* YPt7Sb2P2 (I4/mmm): r²SCAN imaginary part of the interband dielectric function at 0.5 eV 60, imaginary part of the interband dielectric function at 0.75 eV 39, imaginary part of the interband dielectric function at 1 eV 39, imaginary part of the interband dielectric function at 1.25 eV 38, imaginary part of the interband dielectric function at 1.5 eV 29, imaginary part of the interband dielectric function at 2 eV 26
* Cl9 Cs3 Na1 V2 (C2/m): r2SCAN+U+rVV10 shifted to the HSE06 gap linear absorption coefficient (direct transitions, 589 nm) 0.29 per μm, ideal solar cell efficiency η (thickness L = 0.5 μm, direct absorption) 1.4 %
* Au1 Cs1 H6 Si1 (P1): r2SCAN shifted to the HSE06 gap refractive index at 589 nm in a direction 29° from the a axis 1.81, refractive index at 589 nm in a direction 6° from the b axis 1.83, refractive index at 589 nm at 47° to the c axis 1.88
* MgAgAl2 (Cmcm): r²SCAN imaginary part of the interband dielectric function at 3 eV 18, imaginary part of the interband dielectric function at 5 eV 2.3